formula	symmetry	theory	lowest optical phonon frequency at Γ (imaginary shown as negative) [cm^-1]
CaLaPTe	R3m	r2SCAN meta-GGA	92.63